Computed values

| Formula | Case | Functional | Remark | Isotropic hyperfine coupling a<sub>iso</sub> of gallium-69 [MHz] | ⁶⁹Ga hyperfine tensor principal component with the smallest absolute value [MHz] | Principal ⁶⁹Ga HFCC (middle in magnitude) [MHz] | Gallium-69 principal hyperfine parameter A of largest magnitude [MHz] |
|---|---|---|---|---|---|---|---|
| amorphous indium gallium oxide with an atomic In:Ga ratio of 3:1 | Ga atom (neighbours O at 1.87, 1.87 and 1.93 Å; H at 1.54 Å; nearest metal In at 2.93 Å; 1.54 Å from the defect) at an O vacancy holding one H (charge 0; as H on metal; the missing O was bonded to 2 In and 1 Ga; nearest metals In at 2.0 Å, Ga at 2.2 Å, Ga at 2.9 Å, In at 3.3 Å and In at 3.6 Å) | LAK on r²SCAN geometries | not checked against measurements; a learned potential made the glass; it may ionize in a larger cell; the isotropic part lacks core polarization; this form is never the stable one in HSE06 | 167 | 158 | 159 | 182 |
| amorphous In-Ga-Zn oxide (In:Ga:Zn = 1:3:2) | Ga atom (neighbours O at 1.88, 1.88 and 1.90 Å; nearest metal Zn at 2.98 Å; 2.13 Å from the defect) with the most spin in its sphere at an O vacancy holding one H (charge 0; as H on metal; the missing O was bonded to 2 Ga and 1 Zn; nearest metals Ga at 2.0 Å, Zn at 2.0 Å, Ga at 2.1 Å, Ga at 3.4 Å and Zn at 3.9 Å) | r²SCAN | not checked against measurements; a learned potential made the glass; this method's Ga and In couplings were 30 to 70% too small in two measured radicals; the isotropic part lacks core polarization; this form is never the stable one in HSE06 | 3920 | 3833 | 3834 | 4092 |
| In-Ga-Zn oxide (amorphous, 1:4:1 metal atomic ratio) | Ga atom (neighbours O at 1.87, 1.90 and 1.90 Å; nearest metal Ga at 3.03 Å; 1.72 Å from the defect) with the most spin in its sphere at an O vacancy with one H 2.3 Å away (charge 0; as H on metal; the missing O was bonded to 1 In and 2 Ga; the metals nearest to the vacant site are Ga at 1.7 Å, Ga at 2.0 Å, In at 2.2 Å, Zn at 3.1 Å and Ga at 3.2 Å) | HSE06 on r²SCAN geometries | not checked against measurements; a learned potential made the glass; this method's Ga and In couplings were 30 to 70% too small in two measured radicals; the isotropic part lacks core polarization; this form is never the stable one in HSE06 | 3019 | 2944 | 2945 | 3169 |
| amorphous InGaZnO4 | Ga atom (neighbours O at 1.83, 1.89 and 1.94 Å; nearest metal Zn at 2.87 Å; 1.92 Å from the defect) with the most spin in its sphere at an O vacancy holding one H (charge 0; as H on metal; the missing O was bonded to 1 Ga and 2 Zn; nearest metals Ga at 1.9 Å, Zn at 1.9 Å, Zn at 2.2 Å, Zn at 3.4 Å and Ga at 3.8 Å) | LAK on r²SCAN geometries | not checked against measurements; a learned potential made the glass; it may ionize in a larger cell; the isotropic part lacks core polarization; this form is never the stable one in HSE06 | 3748 | 3677 | 3680 | 3888 |
| amorphous gallium zinc oxide with an atomic Ga:Zn ratio of 1:5 | Ga atom (neighbours O at 1.84, 1.89 and 1.91 Å; nearest metal Ga at 2.76 Å; 1.7 Å from the defect) with the most spin in its sphere at an O vacancy (charge +1; the missing O was bonded to 1 Ga and 3 Zn; nearest metals Ga at 1.7 Å, Zn at 2.0 Å, Zn at 2.6 Å, Zn at 2.8 Å and Ga at 3.2 Å) | LAK on r²SCAN geometries | not checked against measurements; a learned potential made the glass; the isotropic part lacks core polarization; this form is never the stable one in HSE06 | 2054 | 1976 | 1978 | 2208 |